* K2CrP2S7 (space group C2/m, #12): r2SCAN+rVV10 magnitude of e²qQ/h at the Cr site 11.1 MHz, highest pure quadrupole resonance frequency of chromium 5.57 MHz
* KScSiS4 (space group P21): r2SCAN meta-GGA magnitude of e²qQ/h at the Sc site 12.4 MHz, highest pure quadrupole resonance frequency of scandium 2.51 MHz, electric field gradient V_zz at Si 0.97 ×10²¹ V/m², EFG asymmetry (Si) 0.97
* Ca2NbNi3As4 (space group P-4m2, #115): r2SCAN meta-GGA magnitude of e²qQ/h at the Nb site 10.5 MHz, highest pure quadrupole resonance frequency of niobium 1.74 MHz
* LiSr2CuN2 (space group P42/mnm, #136): r2SCAN meta-GGA magnitude of e²qQ/h at the Sr site 64.7 MHz, highest pure quadrupole resonance frequency of strontium 10.8 MHz, electric field gradient V_zz at Cu -11.8 ×10²¹ V/m², EFG asymmetry (Cu) 0.01, magnitude of e²qQ/h at the Cu site 62.8 MHz, highest pure quadrupole resonance frequency of copper 31.4 MHz
* Cs2PdI3Br (space group Amm2, #38): r2SCAN+rVV10 magnitude of e²qQ/h at the Br site 248 MHz, highest pure quadrupole resonance frequency of bromine 125 MHz
* CsRb(BF4)2 (space group R-3m, #166): r2SCAN meta-GGA magnitude of e²qQ/h at the Rb site 12.0 MHz, highest pure quadrupole resonance frequency of rubidium 5.98 MHz, electric field gradient V_zz at B -0.047 ×10²¹ V/m², EFG asymmetry (B) 0.00, magnitude of e²qQ/h at the B site 0.047 MHz, highest pure quadrupole resonance frequency of boron 0.023 MHz
* Ba2SrIr (space group Immm, #71): r2SCAN+rVV10 magnitude of e²qQ/h at the Sr site 68.3 MHz, highest pure quadrupole resonance frequency of strontium 11.4 MHz
* niobium indium carbide (space group R-3m, #166): r2SCAN meta-GGA magnitude of e²qQ/h at the In site 442 MHz, highest pure quadrupole resonance frequency of indium 73.7 MHz, electric field gradient V_zz at C 0.18 ×10²¹ V/m², EFG asymmetry (C) 0.00
* Sc2MgPt4Al (space group P4/mmm): r2SCAN meta-GGA magnitude of e²qQ/h at the Al site 0.631 MHz, highest pure quadrupole resonance frequency of aluminum 0.189 MHz
* Na2MnSn2S6 (space group C2/m, #12): r2SCAN meta-GGA magnitude of e²qQ/h at the Mn site 13.5 MHz, highest pure quadrupole resonance frequency of manganese 4.05 MHz, electric field gradient V_zz at Sn 3.15 ×10²¹ V/m², EFG asymmetry (Sn) 0.09
* BaNi5Sb2 (space group Immm, #71): r2SCAN meta-GGA magnitude of e²qQ/h at the Sb site 168 MHz, highest pure quadrupole resonance frequency of antimony 49.6 MHz
* SbO2(OH) (space group Fdd2): r2SCAN meta-GGA magnitude of e²qQ/h at the H site 0.279 MHz, highest pure quadrupole resonance frequency of hydrogen 0.216 MHz
* Mg3Ni2AuIn3 (space group P-62m, #189): r2SCAN meta-GGA magnitude of e²qQ/h at the Ni site 6.55 MHz, highest pure quadrupole resonance frequency of nickel 3.27 MHz, electric field gradient V_zz at In -4.25 ×10²¹ V/m², EFG asymmetry (In) 0.84, magnitude of e²qQ/h at the In site 79.3 MHz, highest pure quadrupole resonance frequency of indium 12.4 MHz
* Na5NiO2S (space group P4/mmm, #123): r2SCAN meta-GGA magnitude of e²qQ/h at the O site 2.56 MHz, highest pure quadrupole resonance frequency of oxygen 0.762 MHz, electric field gradient V_zz at S -0.38 ×10²¹ V/m², EFG asymmetry (S) 0.54, magnitude of e²qQ/h at the S site 0.633 MHz, highest pure quadrupole resonance frequency of sulfur 0.332 MHz
* C18H12CuN2O2 (space group P21/c, #14): r2SCAN+rVV10 magnitude of e²qQ/h at the Cu site 17.0 MHz, highest pure quadrupole resonance frequency of copper 9.21 MHz, electric field gradient V_zz at O 12.2 ×10²¹ V/m², EFG asymmetry (O) 0.14, magnitude of e²qQ/h at the O site 7.55 MHz, highest pure quadrupole resonance frequency of oxygen 2.25 MHz
* La2MnN3 (space group Immm, #71): r2SCAN meta-GGA magnitude of e²qQ/h at the Mn site 110 MHz, highest pure quadrupole resonance frequency of manganese 33.1 MHz
* Zn2Ga3Al (space group Cmmm, #65): r2SCAN meta-GGA magnitude of e²qQ/h at the Al site 7.56 MHz, highest pure quadrupole resonance frequency of aluminum 2.27 MHz
* MgAg5Sb (space group P4/mmm, #123): r2SCAN meta-GGA magnitude of e²qQ/h at the Sb site 101 MHz, highest pure quadrupole resonance frequency of antimony 30.3 MHz
* Sr3Co2Ni4P6 (space group Immm, #71): r2SCAN meta-GGA magnitude of e²qQ/h at the Ni site 4.54 MHz, highest pure quadrupole resonance frequency of nickel 2.36 MHz
* Sr2Pd2In (space group Immm, #71): r2SCAN meta-GGA magnitude of e²qQ/h at the Pd site 138 MHz, highest pure quadrupole resonance frequency of palladium 37.5 MHz, electric field gradient V_zz at In 8.99 ×10²¹ V/m², EFG asymmetry (In) 0.47, magnitude of e²qQ/h at the In site 168 MHz, highest pure quadrupole resonance frequency of indium 27.5 MHz
* CsNbMoO6 (space group P3, #143): r2SCAN meta-GGA magnitude of e²qQ/h at the Nb site 35.1 MHz, highest pure quadrupole resonance frequency of niobium 5.85 MHz, electric field gradient V_zz at Mo 0.52 ×10²¹ V/m², EFG asymmetry (Mo) 0.00, magnitude of e²qQ/h at the Mo site 0.277 MHz, highest pure quadrupole resonance frequency of molybdenum 0.083 MHz
* Sr4CaYCu4Co2O14 (space group C2/m, #12): r2SCAN+U magnitude of e²qQ/h at the Co site 53.9 MHz, highest pure quadrupole resonance frequency of cobalt 10.9 MHz
* TiCuAg (space group P4/nmm, #129): r2SCAN meta-GGA magnitude of e²qQ/h at the Cu site 15.5 MHz, highest pure quadrupole resonance frequency of copper 7.75 MHz, electric field gradient V_zz at Ag -1.32 ×10²¹ V/m², EFG asymmetry (Ag) 0.00
* Na2Er2B2TeO10 (space group P21/c, #14): r2SCAN meta-GGA magnitude of e²qQ/h at the B site 2.63 MHz, highest pure quadrupole resonance frequency of boron 1.35 MHz, electric field gradient V_zz at Te 15.5 ×10²¹ V/m², EFG asymmetry (Te) 0.29